First-principles data

[RPBE//rev-vdW-DF2] the reaction MoO2I2* + Si* → MoO2I* + SiI* on Mo(321) (remark: no saddle, and the path may rise further; the top lies below the separated reactants or products): energy barrier of the proposed pathway from the isolated adsorbed reactants = 1.26 eV